DFT results

HSE06 on r2SCAN geometries predicts that silicon on the phosphorus sublattice at the P-core 90° Shockley partial dislocation in InP (F-43m, #216) (Burgers vector 1/6⟨112⟩, line along ⟨110⟩, glide plane (111), core structure: glide set, with the double-period reconstruction, one defect per 16.7 Å of line) (remark: not checked against measurements) has a most stable charge state (at the core, Fermi level at mid-gap) of -1 e, a most stable charge state (in the bulk, Fermi level at mid-gap) of -1 e and a transition level above the bulk valence band (0/-1, in the bulk) of 0.14 eV. HSE06 on r2SCAN geometries predicts that an extra Fe atom in hydrogenated amorphous silicon nitride (SiN:H) with 20% H (Fermi level at mid-gap) (remark: not checked against measurements; the glass is a bond-switching model; no lower charge was tried; the guest binds to a flaw of the glass in some cells) has a most stable charge state of 0.00 e. HSE06 on r2SCAN geometries predicts that In on Al's site at the As core of the 30° Shockley partial in AlAs (F-43m) (Burgers vector 1/6⟨112⟩, line along ⟨110⟩, glide plane (111), core structure: glide set, with its core atoms paired along the line, one defect per 16.1 Å of line) (remark: not checked against measurements) has a most stable charge state (at the core, Fermi level at mid-gap) of 0.00 e and a most stable charge state (in the bulk, Fermi level at mid-gap) of 0.00 e. DFT-r2SCAN predicts that an extra Ca atom in amorphous La2Si2O7 (Fermi level at mid-gap) (remark: not checked against measurements; a learned potential made the glass) has a most stable charge state of 2 e. PBEsol on r2SCAN geometries predicts that one Be interstitial in porous carbon-doped oxide (SiCOH) with a methyl-to-Si ratio of 2/3 (ε_F = E_g/2, referenced to the VBM) (remark: not checked against measurements; the glass is a bond-switching model; no lower charge was tried) has a most stable charge state of 0.00 e. DD-PBE0 on r2SCAN geometries gives interstitially incorporated Sc in amorphous Si2N2O (ε_F = E_g/2, referenced to the VBM) (remark: not checked against measurements; a learned potential made the glass; the guest binds to a flaw of the glass in some cells) a most stable charge state of 1 e. DFT-r2SCAN gives interstitially incorporated Rh in amorphous MgAl2O4 (ε_F = E_g/2, referenced to the VBM) (remark: not checked against measurements; a learned potential made the glass) a most stable charge state of 1 e. DFT-r2SCAN gives interstitially incorporated La in amorphous HfO2 (ε_F = E_g/2, referenced to the VBM) (remark: not checked against measurements; a learned potential made the glass) a most stable charge state of 3 e. HSE06 on r2SCAN geometries gives N_Si at a 30° Si-core Shockley partial on the (0001) basal plane of SiC (P6_3mc, #186) (4H polytype, Burgers vector 1/3⟨1-100⟩, line along ⟨11-20⟩, glide plane (0001), core structure: glide set, with its core atoms paired along the line, one defect per 12.3 Å of line) (remark: not checked against measurements) a most stable charge state (at the core, Fermi level at mid-gap) of 0.00 e, a most stable charge state (in the bulk, Fermi level at mid-gap) of 1 e, a transition level above the bulk valence band (+1/0, at the core) of 1.46 eV, a transition level above the bulk valence band (0/-1, at the core) of 1.99 eV, a transition level above the bulk valence band (+1/0, in the bulk) of 1.83 eV and a transition level above the bulk valence band (0/-1, in the bulk) of 2.13 eV. HSE06 on r2SCAN geometries gives Ge on Si's site at the perfect screw dislocation in Si (Fd-3m) (Burgers vector 1/2⟨110⟩, line along ⟨110⟩, core structure: glide set, reconstructed with a double period, one defect per 15.4 Å of line) (remark: not checked against measurements) a most stable charge state (at the core, Fermi level at mid-gap) of 0.00 e and a most stable charge state (in the bulk, Fermi level at mid-gap) of 0.00 e. DD-PBE0 on r2SCAN geometries predicts that an Ge atom dissolved interstitially in amorphous SiBCN with 8% H content (ε_F = E_g/2, referenced to the VBM) (remark: not checked against measurements; the glass is a bond-switching model; no lower charge was tried; the guest binds to a flaw of the glass in some cells) has a most stable charge state of 0.00 e. DD-PBE0 on r2SCAN geometries predicts that interstitially incorporated Co in amorphous Ge2As3Se5 (ε_F = E_g/2, referenced to the VBM) (remark: not checked against measurements; a learned potential made the glass; the guest binds to a flaw of the glass in some cells) has a most stable charge state of 1 e. HSE06 on r2SCAN geometries gives an additional Ag atom in F-doped silica glass (SiOF) with 7% F (ε_F = E_g/2, referenced to the VBM) (remark: not checked against measurements; the glass is a bond-switching model) a most stable charge state of 1 e. DFT-r2SCAN gives an extra Ni atom in fluorosilicate glass (SiOF) with 7% F (Fermi level at mid-gap) (remark: not checked against measurements; the glass is a bond-switching model) a most stable charge state of 1 e. HSE06 on r2SCAN geometries gives interstitially incorporated Pt in amorphous InGaZnO4 (ε_F = E_g/2, referenced to the VBM) (remark: not checked against measurements; a learned potential made the glass) a most stable charge state of 2 e. HSE06 on r2SCAN geometries predicts that one Rb interstitial in porous carbon-doped oxide (SiCOH) with a methyl-to-Si ratio of 2/3 (ε_F = E_g/2, referenced to the VBM) (remark: not checked against measurements; the glass is a bond-switching model) has a most stable charge state of 1 e.